Simulation summary

## CaSn3Se4 in Pm-3m
BEEF-vdW results
remark: doubtful
energy of mixing from SnSe and CaSe in the Fm-3m structure: 8.967 meV/atom

## CaSnSe2 in P4/mmm
PBE0-1/3 results
remark: doubtful: it includes the strain energy of another functional's geometry
energy of mixing from SnSe and CaSe in the Fm-3m structure: 85.76 meV/atom